First-principles data

formula	system	method	remark	result
the reaction HI* → H* + I* on Mo(110) precovered with 6.2 I per nm²	1.12 nm² cell	optB88-vdW//rev-vdW-DF2	not checked against measurements	ΔrE for separately adsorbed species -2.11 eV
a-SiO2 surface, OH coverage 4.1 nm⁻²	reaction O-H* + (O)2AlCl* → (O)3Al* + HCl (later ligand exchange; following O-H* + AlCl3 → O-AlCl2* + HCl and then O-H* + O-AlCl2* → (O)2AlCl* + HCl; the grafted Al is bonded to two O and one OH of the surface), 1.45 nm² slab cell	ωB97M-V//r2SCAN+rVV10 with a CCSD(T) cluster correction	not checked against measurements; one patch of a glass that a learned potential made	reaction energy with products at infinite separation 1.43 eV; reaction energy, final state = products on the surface before desorption 1.02 eV; E_des of the gaseous product 0.40 eV
C2H5(ads) → CH3CH(ads) + H(ads) on Si-terminated TaSi2(10-12)	-	rev-vdW-DF2	not checked against measurements	ΔrE for separately adsorbed species 0.21 eV
cyclo[C(CC)CHCHC(CO)CHCH]* fragmentation to cyclo[C(CC)CHCHCCHCH]* + CO* on the (10-11) surface of ruthenium	-	RPBE//rev-vdW-DF2	not checked against measurements	ΔrE for separately adsorbed species -0.16 eV
SiI3N(C(CH3)(NCH(CH3)2))(CH(CH3)2)* → iPr-amd* + SiI3* on the Ni-terminated δ-Ni2Si(100) surface (axes b < a < c)	iPr-amd: N,N'-diisopropylacetamidinate	rev-vdW-DF2	not checked against measurements; a lower, chelated state may have been missed	ΔrE for separately adsorbed species -2.00 eV
decomposition of surface-bound RhCl(PF3)2 to surface-bound Rh(PF3)2 and chlorine adatom on Rh(211)	-	RPBE//rev-vdW-DF2	this method puts whole depositions too far uphill; a bond is so stretched that an adsorbate may be little more than its pieces	ΔrE for separately adsorbed species -0.83 eV
decomposition of surface-bound SiCHCH2 to surface-bound CH2CH and silicon adatom on Cu(111)	-	rev-vdW-DF2	not checked against measurements	ΔrE for separately adsorbed species 0.89 eV
H-terminated Si(100)-(2×1), one H per surface dimer atom	reaction Si-H* + B2H6 → Si-B2H5* + H2, lateral cell area: 1.18 nm²	ωB97M-V//r2SCAN+rVV10	not checked against measurements; other bonds change too; the gaseous product is hardly bound there	ΔEr for forming the adsorbed products from the non-interacting reactants 1.19 eV
reaction MoF5* + SiCl3* → MoF4* + SiCl3F* on Si-terminated hexagonal MoSi2(10-11)	-	rev-vdW-DF2	this method puts whole depositions too far uphill; the surface itself rearranges	ΔrE for separately adsorbed species -0.34 eV
the reaction SiHCl3* → SiCl3* + H* on Co/Si-terminated CoSi2(110)	-	r2SCAN+rVV10//rev-vdW-DF2	not checked against measurements	ΔrE for separately adsorbed species -1.07 eV
organosilicate glass (SiCOH) with CH2 as a quarter of its bridges (modelled as Si32C16O48H32)	reaction Si-O + H2 → Si-H + H-O of one molecule with one Si-O bond, at one 1.62 Å bond picked for a low product, with the attacked Si bonded to 4 O, and the leaving O to 2 Si at an angle of 162° to the bond	PBE0-D3(BJ) on r2SCAN+rVV10 geometries	the same calculation in r2SCAN+rVV10 missed its lab check on reaction energies; the glass is a bond-switching model	overall reaction energy from the free gas molecule and guest-free glass to the product (negative if downhill) 0.73 eV
Ti(NH2)I4(ads) → Ti(NH)I4(ads) + H(ads) on TiN(100) with mixed N/Ti termination	-	RPBE//rev-vdW-DF2	this method puts whole depositions too far uphill	ΔrE for separately adsorbed species 0.67 eV
decomposition of surface-bound AlCl2 to surface-bound AlCl and chlorine adatom on Ni(111)	-	optB88-vdW//rev-vdW-DF2	this method puts whole depositions too far uphill	ΔrE for separately adsorbed species -0.18 eV
decomposition of surface-bound CH2C to surface-bound CHC and hydrogen adatom on W(110)	-	optB88-vdW//rev-vdW-DF2	not checked against measurements	ΔrE for separately adsorbed species -1.05 eV
amorphous HfO2 with 6.7 OH per nm²	reaction HfCp2Cl2 → HfC10H10Cl* + Cl* (HfCp2Cl2 = dichlorobis(cyclopentadienyl)hafnium), 1.19 nm² cell	ωB97M-V//r2SCAN+rVV10	not checked against measurements; one patch of a glass that a learned potential made	ΔEr for forming the adsorbed products from the non-interacting reactants -1.46 eV